Computed values

Within r2SCAN+rVV10, Ta<sub>3</sub>SBr<sub>6</sub>Cl (P3m1) is found to have an electron mass m* in the basal (ab) plane of 6.4 m_0 and a c-axis electron effective mass of 1.3 m_0.
TbDyO<sub>2</sub>Se (P3m1) was studied in r2SCAN, where its electron mass m* in the basal (ab) plane equals 0.57 m_0 and its c-axis electron effective mass equals 0.79 m_0.
Ti<sub>2</sub>Rh<sub>2</sub>SbAs (Pm) was studied in r2SCAN, where its conduction-band effective mass at 4° from [101] equals 0.67 m_0, its conduction-band effective mass at 4° from [10−1] equals 0.77 m_0 and its electron m* (∥ b) equals 0.78 m_0.
Within r2SCAN+rVV10, Ba4Te3Br2 (C2/m) is found to have an electron m* (∥ b) of 0.32 m_0, an electron effective mass at 2° from the a axis of 0.59 m_0 and an effective electron mass at 2° to the ab-plane normal of 18 m_0.